{"compound": "Cd3SSeTe", "space_group": "P3m1", "method": "WC", "near-Fermi-level density of states (DOS, window half-width ≈ 0.2 eV) [states/eV per atom]": 0.206}
{"compound": "PdIn", "space_group": "Pm-3m", "system": "+2% biaxial strain in the (111) plane, other dimensions held", "method": "TM", "near-Fermi-level density of states (DOS, window half-width ≈ 0.2 eV) [states/eV per atom]": 0.345, "average Fermi velocity [10⁵ m/s]": 10.13, "strain energy per atom [meV/atom]": 12.87, "avg. in-plane stress (+ = tension) [GPa]": 5.824}